Simulation summary

crystal & space group & system & functional & remark & result \\
\hline
Si₂H₆ on bare NiSi(010), Miller indices referred to the Pnma cell with b as the short axis & - & not dissociated, surface concentration 0.89E14 cm-2 & r2SCAN+rVV10 & not checked against measurements; the thin slab distorts; the surface is metastable, as it has a lower form; at best metastable, as a reacted form is lower in r2SCAN+rVV10 & adsorption energy, negative when adsorption is favourable -1.90 eV \\
NbAs & I4₁md, no. 109 & free-standing (001) slab, 1.77 nm thick,, 12 atomic layers thick, inequivalent surfaces, Nb-terminated top covered by an ordered oxygen overlayer at 8.3 atoms nm⁻² & DFT-r2SCAN & not checked against measurements; for the clean film: magnetic here, unlike the bulk, perhaps spuriously & adsorption energy per O atom relative to ½ O₂ (negative = bound, no ZPE) -4.07 eV \\